1. BaZnO2 (barium zincate) in #152: r²SCAN modulus of rigidity 37 GPa, E 97 GPa
2. Ba1 Cd2 O3 in #59: HSE HSE06 bulk modulus 97 GPa, HSE06 shear modulus G 35 GPa, HSE06 Young's modulus 94 GPa
3. Fe3 Rh1 in #187: r²SCAN formation energy from the elements 0.06 eV/atom
4. Ge4 Na1 Pt6 in #187: r²SCAN modulus of rigidity 38 GPa, E 107 GPa